{"compound": "Cr3HfN2Zn2", "space_group": "No. 8", "method": "PBEsol+DMFT", "largest lasting moment of a d shell in the paramagnet [μB]": 2.825, "largest instantaneous moment of a d shell [μB]": 3.252}
{"compound": "VCoPt2", "space_group": "P4/mmm", "system": "Fe substituting for Co, 1 in 8", "method": "PBEsol+DMFT", "largest lasting moment of a d shell in the paramagnet [μB]": 1.082, "largest instantaneous moment of a d shell [μB]": 2.095}
{"compound": "Al3CoIr2", "space_group": "No. 123", "system": "neutral Co(Ir) center, supercell size: 24 atoms", "method": "PBEsol+DMFT", "largest lasting moment of a d shell in the paramagnet [μB]": 0.276, "largest instantaneous moment of a d shell [μB]": 1.367}
{"compound": "(100)-oriented CoNi2Pd surface", "space_group": "No. 119", "system": "slab thickness = 3.6 Å", "method": "PBEsol+DMFT", "largest lasting moment of a d shell in the paramagnet [μB]": 1.794, "largest instantaneous moment of a d shell [μB]": 1.928}
{"compound": "O7Si2VZr", "space_group": "No. 5", "system": "neutral Vac(O) center (site 2 of 4), supercell size: 33 atoms", "method": "PBEsol+DMFT", "largest lasting moment of a d shell in the paramagnet [μB]": 2.941, "largest instantaneous moment of a d shell [μB]": 3.013}
{"compound": "(111)-oriented AsFe3 surface", "space_group": "No. 221", "system": "slab thickness = 8.3 Å", "method": "PBEsol+DMFT", "largest lasting moment of a d shell in the paramagnet [μB]": 1.969, "largest instantaneous moment of a d shell [μB]": 2.429, "mass enhancement of the quasiparticles": 4.721}
{"compound": "Ti2NiAl3", "space_group": "P63/mmc", "system": "(10-10) surface, 8.8 Å film", "method": "PBEsol+DMFT", "largest lasting moment of a d shell in the paramagnet [μB]": 0.440, "largest instantaneous moment of a d shell [μB]": 1.710, "mass enhancement of the quasiparticles": 1.333}
{"compound": "θ-MnN", "space_group": "I4/mmm", "method": "PBEsol+DMFT", "largest lasting moment of a d shell in the paramagnet [μB]": 3.714, "largest instantaneous moment of a d shell [μB]": 3.891}
{"compound": "(110)-oriented L21 Cu2InMn surface", "system": "slab thickness = 8.6 Å", "method": "PBEsol+DMFT", "largest lasting moment of a d shell in the paramagnet [μB]": 3.913, "largest instantaneous moment of a d shell [μB]": 3.979}
{"compound": "CaFe4O12Sr3", "space_group": "No. 123", "system": "neutral V(Sr) center (site 2 of 3), supercell size: 40 atoms", "method": "PBEsol+DMFT", "largest lasting moment of a d shell in the paramagnet [μB]": 3.506, "largest instantaneous moment of a d shell [μB]": 3.702}
{"compound": "weberite-type F7GaNa2Ni", "system": "Cd(Na) center (site 1 of 2), sublattice concentration 1/8", "method": "PBEsol+DMFT", "remark": "not the ground state", "largest lasting moment of a d shell in the paramagnet [μB]": 1.934, "largest instantaneous moment of a d shell [μB]": 1.951}
{"compound": "Pb2ZrNbO6", "space_group": "R3m", "system": "Bi substituting for Pb (site 1 of 2), 1 in 8", "method": "PBEsol+DMFT", "largest lasting moment of a d shell in the paramagnet [μB]": 0.077, "largest instantaneous moment of a d shell [μB]": 1.425}
{"compound": "LiNi2P2", "space_group": "No. 139", "system": "Cd(Li) center, sublattice concentration 1/5", "method": "PBEsol+DMFT", "largest lasting moment of a d shell in the paramagnet [μB]": 0.058, "largest instantaneous moment of a d shell [μB]": 0.987}
{"compound": "ScNi2", "space_group": "Fd-3m", "method": "PBEsol+DMFT", "largest lasting moment of a d shell in the paramagnet [μB]": 0.057, "largest instantaneous moment of a d shell [μB]": 1.017}
{"compound": "Co4Ni3Pt3", "space_group": "Cmmm", "method": "PBEsol+DMFT", "largest lasting moment of a d shell in the paramagnet [μB]": 1.287, "largest instantaneous moment of a d shell [μB]": 1.796, "mass enhancement of the quasiparticles": 2.740}
{"compound": "Al6RuSi2", "space_group": "No. 157", "system": "neutral V(Si) center, supercell size: 27 atoms", "method": "PBEsol+DMFT", "largest lasting moment of a d shell in the paramagnet [μB]": 0.055, "largest instantaneous moment of a d shell [μB]": 1.345}
{"compound": "Zr3Pd4", "space_group": "R-3", "method": "PBEsol+DMFT", "largest lasting moment of a d shell in the paramagnet [μB]": 0.019, "largest instantaneous moment of a d shell [μB]": 0.812}
{"compound": "Ru6TaTi", "space_group": "No. 25", "method": "PBEsol+DMFT", "largest lasting moment of a d shell in the paramagnet [μB]": 0.116, "largest instantaneous moment of a d shell [μB]": 1.562, "mass enhancement of the quasiparticles": 1.166}
{"compound": "MnS6Ta2", "space_group": "No. 12", "method": "PBEsol+DMFT", "largest lasting moment of a d shell in the paramagnet [μB]": 1.421, "largest instantaneous moment of a d shell [μB]": 2.148, "mass enhancement of the quasiparticles": 2.892}
{"compound": "Pd3NiSe4", "space_group": "P42/m", "system": "Cr substituting for Pd (site 1 of 2), 1 in 12", "method": "PBEsol+DMFT", "largest lasting moment of a d shell in the paramagnet [μB]": 4.130, "largest instantaneous moment of a d shell [μB]": 4.223}
{"compound": "Ta2CrPd9", "space_group": "P4/mmm", "system": "neutral Pd vacancy (site 1 of 4), 24-atom cell", "method": "PBEsol+DMFT", "largest lasting moment of a d shell in the paramagnet [μB]": 4.576, "largest instantaneous moment of a d shell [μB]": 4.625}
{"compound": "(100)-oriented perovskite CaNbO3 surface", "system": "slab thickness = 8.5 Å", "method": "PBEsol+DMFT", "largest lasting moment of a d shell in the paramagnet [μB]": 0.384, "largest instantaneous moment of a d shell [μB]": 1.496, "mass enhancement of the quasiparticles": 1.441}
{"compound": "Ba2Co2LaO8Ta", "space_group": "No. 123", "method": "PBEsol+DMFT", "largest lasting moment of a d shell in the paramagnet [μB]": 2.849, "largest instantaneous moment of a d shell [μB]": 2.885}
{"compound": "MnGa2S2Se2", "space_group": "P1", "system": "Hg substituting for Ga (site 2 of 2), 1 in 10", "method": "PBEsol+DMFT", "largest lasting moment of a d shell in the paramagnet [μB]": 4.775, "largest instantaneous moment of a d shell [μB]": 4.799}
{"compound": "(001)-oriented CuSbTi surface", "space_group": "No. 139", "system": "slab thickness = 13.4 Å", "method": "PBEsol+DMFT", "largest lasting moment of a d shell in the paramagnet [μB]": 0.429, "largest instantaneous moment of a d shell [μB]": 1.709, "mass enhancement of the quasiparticles": 1.329}
{"compound": "Li2MnScSe4", "space_group": "No. 10", "system": "neutral V(Mn) center, supercell size: 32 atoms", "method": "PBEsol+DMFT", "largest lasting moment of a d shell in the paramagnet [μB]": 3.513, "largest instantaneous moment of a d shell [μB]": 3.697}
{"compound": "Al5Co4Rh", "space_group": "No. 123", "method": "PBEsol+DMFT", "largest lasting moment of a d shell in the paramagnet [μB]": 0.181, "largest instantaneous moment of a d shell [μB]": 1.329}
{"compound": "Co3Ni5Pd2", "space_group": "No. 8", "method": "PBEsol+DMFT", "largest lasting moment of a d shell in the paramagnet [μB]": 1.410, "largest instantaneous moment of a d shell [μB]": 1.820}
{"compound": "Cu4Si4YZr", "space_group": "No. 123", "system": "Fe(Cu) center, 12.5% Fe substitution", "method": "PBEsol+DMFT", "largest lasting moment of a d shell in the paramagnet [μB]": 1.085, "largest instantaneous moment of a d shell [μB]": 1.843}
{"compound": "Fe9Mn2Pt", "space_group": "No. 10", "system": "Li(Mn) center, sublattice concentration 1/6", "method": "PBEsol+DMFT", "largest lasting moment of a d shell in the paramagnet [μB]": 2.282, "largest instantaneous moment of a d shell [μB]": 2.874}
{"compound": "(0001)-oriented AuPd3Sb8 surface", "space_group": "No. 148", "system": "slab thickness = 7.5 Å", "method": "PBEsol+DMFT", "largest lasting moment of a d shell in the paramagnet [μB]": 0.014, "largest instantaneous moment of a d shell [μB]": 0.722, "mass enhancement of the quasiparticles": 1.007}
{"compound": "AlN3Ti4", "space_group": "No. 194", "system": "Sb(Al) center, 16.7% Sb substitution", "method": "PBEsol+DMFT", "largest lasting moment of a d shell in the paramagnet [μB]": 0.087, "largest instantaneous moment of a d shell [μB]": 1.556}